DFT results

According to GAM, a two-dimensional (2D) nanosheet of In1 Sb1 Se1 [Pm] (2-layer-thick film) (remark: doubtful) has a valence band maximum below the vacuum level of 4.56 eV.
At the r²SCAN+SOC level, Ir2 Si2 Ta1 Zr1 [P2$_1$/m] shows an electronic density of states near the Fermi level (within about 0.4 eV) of 0.445 states/eV per atom.
At the r2SCAN meta-GGA level, neutral Sn on the Se site (site 2 of 2) in La4 Sb1 Se2 Sn1 [P2/m] (32 atoms/cell) shows an average displacement of first-nearest-neighbor atoms away from the defect site of 0.030 Å and a largest atomic shift in the host crystal of 0.044 Å.
According to HSE06 hybrid DFT, the (010) surface plane of Nb1 Ni1 Rh1 [Amm2] (d$_{slab}$ = 7.2 Å) (remark: doubtful: it includes the strain energy of another functional's geometry) has a surface energy γ of 2.65 J/m².
According to r²SCAN+rVV10, Fe substituting for Ni in LaIr3Ni2 [P6/mmm] (1 in 12) has an electronic density of states near the Fermi level (within about 0.4 eV) of 0.845 states/eV per atom, a spin polarization around the Fermi energy of -1.08 %, a total magnetic moment per cell of 2.621 μB and a maximum local spin moment of 3.042 μB.
According to MS-B86bl, the (110) surface plane of Ca1 Ga2 La2 Ni4 [C2/m] (d$_{slab}$ = 7.6 Å) has an electronic density of states near the Fermi level (within about 0.2 eV) of 0.615 states/eV per atom.
At the DFT (PBEsol) level, the (001) surface plane of Cu1 Ni1 [C2/m] (d$_{slab}$ = 7.7 Å) shows a mean nearest-neighbor separation of 2.395 Å, a slab thickness between the outermost nuclei of 6.965 Å and a closest atom–atom distance of 2.370 Å.
According to DFT (PBEsol), Al2 As6 B1 Ga1 In2 [Cm] has an average volume per atom of 22.7 A^3/atom.